Calculations on an O atom (bonded to 1 In and 2 Ga; 2.82 Å from the defect) at interstitial H (charge +1; as a hydroxyl; nearest metals Ga at 2.4 Å, Ga at 2.5 Å, Ga at 2.9 Å, In at 3.0 Å and Ga at 3.1 Å) in amorphous In-Ga oxide (In:Ga = 1:5) with HSE06 on r²SCAN geometries (remark: such values missed their lab check; a learned potential made the glass; includes a lasting rearrangement of the glass) yield a ¹⁷O quadrupolar coupling constant C_Q of 4.26 MHz.

With HSE06 on r²SCAN geometries, we obtain for an O atom (bonded to 1 Ga and 2 Zn; 3.19 Å from the defect) at interstitial H (charge -1; as H on metal; nearest metals In at 2.0 Å, In at 2.0 Å, Ga at 2.6 Å, Zn at 3.2 Å and In at 3.3 Å) in amorphous 2:3:1 indium-gallium-zinc oxide (remark: such values missed their lab check; a learned potential made the glass; usually not the lowest form at this charge) a ¹⁷O quadrupolar coupling constant C_Q of 5.75 MHz.